PbSO3 (Pnma), (0 0 1)-oriented surface, slab thickness = 6.8 Å by PBEsol -> surface energy 0.2 J/m^2
NbMoCN (P3m1), neutral missing niobium atom, 36-atom supercell, elemental reference states by MACE-MPA-0 (machine-learned potential) -> formation enthalpy 2.3 eV
MgGeN2 (P3m1), (11-20)-oriented surface, slab thickness = 8.0 Å by HSE06 -> E_vac − E_CBM 3.7 eV
Nb2CP MAX phase, (11-20)-oriented surface, slab thickness = 4.9 Å by PBEsol -> work function φ 4.2 eV
MoSSe (Cm), free-standing 2D crystal, 3-layer stack by r2SCAN+D3(BJ) (remark: doubtful) -> E_vac − E_CBM 4.3 eV
TiCrC2 (R-3m) by PBEsol -> lowest zone-center optical phonon frequency (negative if imaginary) 178.8 1/cm
C11b MoGe2, (1 1 0)-oriented surface, slab thickness = 4.7 Å by PBE -> surface energy 1.6 J/m^2
Ag2NiSn, (100)-cut slab, thickness: approx. 9 Å, indexing: ordered cell, substitution: Cu for outermost Ni by PBE -> computed E_gap 0.0 eV